gas-phase reaction ReF6 → ReF5 + F
functional: r2SCAN-D4//PBE0-D3(BJ)
remark: spin-orbit coupling is treated only roughly
bond dissociation enthalpy at 298 K: 427.9 kJ mol⁻¹

gas-phase reaction InH → In + H
functional: ωB97M(2)//PBE0-D3(BJ)
remark: not checked against measurements; spin-orbit coupling is treated only roughly
bond dissociation enthalpy at 298 K: 239.4 kJ mol⁻¹